LAK on r²SCAN geometries predicts that an O atom (bonded to 1 Ga and 3 Zn; 3.55 Å from the defect) at interstitial H (charge +1; as a hydroxyl; nearest metals Ga at 2.4 Å, Zn at 2.5 Å, Zn at 2.6 Å, Zn at 2.8 Å and Ga at 2.9 Å) in amorphous ternary oxide containing gallium and zinc in a mole ratio of 1 to 2 (remark: such values missed their lab check; a learned potential made the glass; includes a lasting rearrangement of the glass) has a C_Q (e²qQ/h) of ¹⁷O of 2.53 MHz.

LAK on r²SCAN geometries gives an O atom (bonded to 1 In, 1 Ga and 2 Zn at 1.93 to 2.25 Å) in amorphous In-Ga-Zn oxide (In:Ga:Zn = 5:1:6) (defect-free, quenched sample 6) (remark: such values missed their lab check; a learned potential made the glass) a C_Q (e²qQ/h) of ¹⁷O of -1.45 MHz.

r²SCAN+rVV10 predicts that the reaction SiHCl2* → SiHCl* + Cl* (decomposition of an adsorbed fragment; the group's Cl moves to a surface Si atom that is three or more bonds from its site, and its Si atom bonds to a surface Si atom that is two bonds from its site) at the two atoms of one dimer (Si-SiHCl2 and Si-H) on otherwise clean Si0.5Ge0.5(001)-2×1, strained to the lattice of Si (−2.0%) (2.36 nm² cell) (remark: this method missed its lab check on barriers; a state with two lone dangling bonds may have a lower, spin-polarized form; one random arrangement of the alloy) has an activation energy E_a of 0.64 eV and a reverse barrier height E_b,rev of 1.23 eV.

PBEsol on r²SCAN geometries predicts that Cl on O's site (2.3 Å into the monoclinic ZrO2(010) from the electrode's outer plane; nearest its centre are Cl at 0.0 Å, Zr at 2.5 Å and Ti at 2.5 Å) in a stack of TiN(001)/m-ZrO₂(010)/TiN(001) stack (remark: atoms' shifts narrowly missed their lab check; one small model of the interface; the stack has a lower, rebuilt form; includes a wider rearrangement of the stack; the stack's own moments are left out) has an initial-state N 1s core-electron binding energy shift (ΔCEBE) induced by the defect on one atom lying 2.9 Å from its centre, the lower in value of 2 classes at that radius of -0.11 eV, an initial-state N 1s BE shift due to the defect for the atom with the higher of 2 distinct values 2.9 Å from its center of 0.04 eV, a defect-induced initial-state O 1s CLS of a single atom at 3.0 Å from the centre of the defect of 0.09 eV, an initial-state O 1s core-electron binding energy shift (ΔCEBE) induced by the defect on one atom lying 3.3 Å from its centre, the lower in value of 2 classes at that radius of -0.21 eV, an initial-state O 1s BE shift due to the defect for the atom with the higher of 2 distinct values 3.3 Å from its center of 0.51 eV and a defect-induced initial-state Ti 2p CLS of a single atom at 3.4 Å from the centre of the defect of -0.42 eV.